hexagonal lanthana, Cr_La center, +1 charge state, spin-1, near-C_3v symmetry
functional: r2SCAN on HSE06 geometries
sum of Cr atomic spin populations: 1.84 electrons
sum of La atomic spin populations: 0.02 electrons
sum of O atomic spin populations: 0.14 electrons